- adsorbed Rh(C$_{2}$H$_{4}$)$_{2}$ on the Si-terminated (011) surface of MnP-type RhSi (axis convention b < a < c): rev-vdW-DF2 shortest Rh–Si bond length between adsorbate and surface 2.31 Å, shortest adsorbate-surface Rh-Rh bond length 2.75 Å, longest Rh-C bond length in the adsorbate 2.25 Å, d$_{max}$(C-C) within the adsorbate 1.40 Å